First-principles data

Task: estimate the PBEsol result for Zr₄N₅ (I4/m, tetragonal) ((001) biaxial strain, ε∥ = +1.6%, ε⊥ = 0).
Answer: density of electronic states g(E) within roughly 0.2 eV on either side of the Fermi level 0.202 states/eV per atom, energy difference ΔE with respect to the unstrained lattice 8.379 meV atom⁻¹ and ⟨σ∥⟩ (tension positive) 6.449 GPa

Q: What does PBEsol give for rock-salt NpP?
A: The density of electronic states g(E) within roughly 0.2 eV on either side of the Fermi level is 3.303 states/eV per atom, the ⟨vF⟩ is 0.915 10⁵ m/s, the spin polarization around the Fermi energy is 87.33 %, the modulus of rigidity (Hill average) is 34.78 GPa, the aggregate Young's modulus Y (VRH) is 93.67 GPa and the elastic constant C11 is 277.9 GPa.

Task: estimate the LDA result for TaRuCo₂ (I4/mmm, tetragonal) (under biaxial strain of +0.8% in the (001) plane).
Answer: density of electronic states g(E) within roughly 0.2 eV on either side of the Fermi level 0.893 states/eV per atom and ⟨vF⟩ 2.810 10⁵ m/s

Q: What does rVV10 give for TiHfTaSe₆ (P3m1, trigonal)?
A: The density of electronic states g(E) within roughly 0.2 eV on either side of the Fermi level is 0.402 states/eV per atom, the modulus of rigidity (Hill average) is 24.54 GPa, the aggregate Young's modulus Y (VRH) is 60.75 GPa, the elastic constant C11 is 112.2 GPa, the elastic constant C12 is 25.80 GPa and the elastic constant C13 is 13.77 GPa.

Q: What does HISS+SOC give for NbV₃ (P4/nmm, tetragonal) (remark: doubtful: it relaxed to a cell whose proportions differ from the given one's by over 8%)?
A: The density of electronic states g(E) within roughly 0.2 eV on either side of the Fermi level is 0.800 states/eV per atom.

Task: estimate the r2SCAN result for Au4Cu3In (I4/mmm) (+2.4% uniaxial strain along [100]).
Answer: density of electronic states g(E) within roughly 0.2 eV on either side of the Fermi level 0.308 states/eV per atom and uniaxial stress (+ tensile, − compressive) 0.463 GPa

Task: estimate the SCAN result for B2 NiAl.
Answer: density of electronic states g(E) within roughly 0.2 eV on either side of the Fermi level 0.400 states/eV per atom and ⟨vF⟩ 7.589 10⁵ m/s

Task: estimate the WC result for VAu (P4/mmm, tetragonal).
Answer: density of electronic states g(E) within roughly 0.2 eV on either side of the Fermi level 1.271 states/eV per atom and ⟨vF⟩ 3.413 10⁵ m/s

Q: What does HISS give for Ir₃PtNi₂ (P3m1, trigonal)?
A: The density of electronic states g(E) within roughly 0.2 eV on either side of the Fermi level is 0.440 states/eV per atom, the spin polarization around the Fermi energy is 7.70 % and the max. atomic spin moment ms is 1.398 μ_B.

Task: estimate the LDA result for ScAg₅As (P4/mmm, tetragonal) ((001) biaxial strain, ε∥ = +2%, ε⊥ = 0).
Answer: density of electronic states g(E) within roughly 0.2 eV on either side of the Fermi level 0.555 states/eV per atom, energy difference ΔE with respect to the unstrained lattice 9.203 meV atom⁻¹ and ⟨σ∥⟩ (tension positive) 3.872 GPa

Task: estimate the r2SCAN result for Hf3V2In3 (Immm).
Answer: density of electronic states g(E) within roughly 0.2 eV on either side of the Fermi level 0.901 states/eV per atom, modulus of rigidity (Hill average) 35.63 GPa, aggregate Young's modulus Y (VRH) 97.28 GPa, Poisson's ratio (Voigt–Reuss–Hill average) 0.365, polycrystalline longitudinal sound velocity 3.997 km/s and isotropic aggregate VS 1.842 km/s

Q: What does LAK give for Pb₂Ti₂O₅ (P4/mmm, tetragonal)?
A: The density of electronic states g(E) within roughly 0.2 eV on either side of the Fermi level is 0.268 states/eV per atom.

Q: What does LAK give for MoCo3Si4 (R3)?
A: The density of electronic states g(E) within roughly 0.2 eV on either side of the Fermi level is 0.659 states/eV per atom.

Q: What does LDA give for Ni₂AuIn₂ (P3m1, trigonal) (pressure: 4 GPa)?
A: The density of electronic states g(E) within roughly 0.2 eV on either side of the Fermi level is 0.503 states/eV per atom.

Q: What does PBEsol give for Ti₆Si₂BC (C2/m, monoclinic)?
A: The density of electronic states g(E) within roughly 0.2 eV on either side of the Fermi level is 0.653 states/eV per atom.

Task: estimate the BEEF-vdW result for FeCo₂Zn (Fm-3m, cubic).
Answer: density of electronic states g(E) within roughly 0.2 eV on either side of the Fermi level 0.813 states/eV per atom, ⟨vF⟩ 2.608 10⁵ m/s, spin polarization around the Fermi energy -52.86 %, modulus of rigidity (Hill average) 66.69 GPa, aggregate Young's modulus Y (VRH) 176.1 GPa and elastic constant C11 193.8 GPa